{"formula": "Nb2Zr2CN3", "sg": "#99", "xc": "r2SCAN meta-GGA", "computed energy gap [eV]": 0.00}
{"formula": "Sc2VMoC4", "sg": "P63/mmc", "xc": "r2SCAN with the coupling to phonons", "Sommerfeld constant γ from r2SCAN [mJ/(mol K²)]": 13.83}
{"formula": "GaBiO3", "sg": "#8", "xc": "DD-r2SCANH with spin-orbit coupling", "computed energy gap [eV]": 3.64}
{"formula": "hafnon (HfSiO4)", "xc": "DD-r2SCANH with spin-orbit coupling", "computed energy gap [eV]": 8.62, "measured": "HfSiO4 (amorphous): band gap = 6.0 eV"}
{"formula": "In5CuK4Se10", "sg": "#2", "xc": "HSE06 hybrid DFT", "computed energy gap [eV]": 2.44}
{"formula": "LaZnPO", "sg": "P4/nmm", "xc": "HSE06 hybrid DFT", "computed energy gap [eV]": 1.48, "measured": "band gap = 1.5 eV (approximate)"}
{"formula": "rock-salt GeAs", "xc": "DFT (PBEsol)", "volumetric mass density [g/cm3]": 6.42, "energy relative to the most stable decomposition products [meV per atom]": 77, "density of states at the Fermi energy [per eV per atom]": 0.34, "measured": "GeAs (tetragonal high-pressure phase (distorted NaCl), quenched, I4mm): density = 6.1 g/cm³ (X-ray density)"}
{"formula": "SiS", "sg": "#36", "xc": "r2SCAN+rVV10", "bulk modulus [GPa]": 31}
{"formula": "CdNdPO", "sg": "#129", "xc": "r2SCAN meta-GGA", "bulk modulus [GPa]": 76}
{"formula": "PrNdTe2", "sg": "R3m", "xc": "r2SCAN+rVV10, for the best-conducting or the mean polarisation", "remark": "above a zero of ε1 at 0.27 eV that is too damped to count", "energy ħω_pl of the lowest plasma resonance (highest-conductivity or mean polarisation) [eV]": 14.74}
{"formula": "Sc3O2S2", "sg": "R-3m", "xc": "r2SCAN+rVV10", "net magnetization [μB/atom]": 0.00}
{"formula": "Sc4SbTeBr4", "sg": "#10", "xc": "r2SCAN meta-GGA", "net magnetization [μB/atom]": 0.00}